{"formula": "α-cristobalite SiO2(101) with 4.9 single silanols per nm²", "case": "band of the Hf-O stretch of O bonded to C and Hf (mixed with the O-C stretch of CH3 bonded to O; 2 modes per cell) at the reacting site before the step O-Hf(OMe)3* → O-HfH(OMe)2* + H2C=O (earlier: Hf(OMe)4 monomer binds at O-H and loses OMe as MeOH), 1.6 nm² cell", "xc": "PBEsol", "remark": "not checked against measurements; less sure, as it couples to atoms that were held; rough, from few k-points", "in-plane infrared intensity I_x + I_y per cell [km/mol]": 84}